Computed values

Formula, Space group, Method, Result
HfZrSe₂S₄, Pm, r2SCAN+D4, electron DOS mass 1.12 m₀; smallest vertical gap to the next band up among states near the conduction band edge 0.69 eV; lightest principal electron mass 0.10 m₀; largest principal value of the conduction-band effective mass tensor 10.11 m₀; energy separation to the next conduction band at the CBM 0.85 eV; DOS effective mass m_d* for holes 4.26 m₀
PbICl, Pnma, r2SCAN+rVV10, electron DOS mass 1.39 m₀; lightest principal electron mass 0.36 m₀; largest principal value of the conduction-band effective mass tensor 0.65 m₀; energy separation to the next conduction band at the CBM 0.31 eV; DOS effective mass m_d* for holes 3.96 m₀; m_h* along the lightest direction 1.36 m₀
KMnSb, P4/nmm, DFT-r2SCAN, electron DOS mass 2.89 m₀; lightest principal electron mass 1.29 m₀; largest principal value of the conduction-band effective mass tensor 1.37 m₀; energy separation to the next conduction band at the CBM 0.46 eV; DOS effective mass m_d* for holes 3.72 m₀; m_h* along the lightest direction 0.55 m₀
Ga₄Se₃S, R3m, r2SCAN+rVV10, electron DOS mass 0.18 m₀; lightest principal electron mass 0.17 m₀; largest principal value of the conduction-band effective mass tensor 0.23 m₀; energy separation to the next conduction band at the CBM 0.84 eV; DOS effective mass m_d* for holes 0.81 m₀; m_h* along the lightest direction 0.16 m₀
HgIn₂Se₄, Pc, r2SCAN+rVV10, electron DOS mass 0.12 m₀; lightest principal electron mass 0.11 m₀; largest principal value of the conduction-band effective mass tensor 0.14 m₀; energy separation to the next conduction band at the CBM 0.92 eV; DOS effective mass m_d* for holes 1.41 m₀; m_h* along the lightest direction 1.09 m₀
cubic Cs3Sb, Fm-3m, r2SCAN+rVV10, electron DOS mass 0.87 m₀; lightest principal electron mass 0.50 m₀; largest principal value of the conduction-band effective mass tensor 0.50 m₀; energy separation to the next conduction band at the CBM 0.00 eV; DOS effective mass m_d* for holes 3.11 m₀; m_h* along the lightest direction 0.96 m₀
Cr₅O₁₂, R3̄, r2SCAN+U, electron DOS mass 10.52 m₀; smallest vertical gap to the next band up among states near the conduction band edge 0.00 eV; lightest principal electron mass 8.19 m₀; largest principal value of the conduction-band effective mass tensor 9.65 m₀; energy separation to the next conduction band at the CBM 0.10 eV; DOS effective mass m_d* for holes 17.95 m₀
MgWN₂, P6₃/mmc, r2SCAN+rVV10, electron DOS mass 2.96 m₀; lightest principal electron mass 0.35 m₀; largest principal value of the conduction-band effective mass tensor 16.27 m₀; energy separation to the next conduction band at the CBM 0.00 eV; DOS effective mass m_d* for holes 0.44 m₀; m_h* along the lightest direction 0.30 m₀